{"formula": "In3NAsSb", "sg": "P3m1", "xc": "DFT (r2SCAN)", "remark": "doubtful: it includes the strain energy of another functional's geometry", "formation enthalpy [eV atom⁻¹]": 0.04}
{"formula": "MgCo2S4", "sg": "Fd-3m", "xc": "DFT (LDA)", "formation enthalpy [eV atom⁻¹]": -0.84}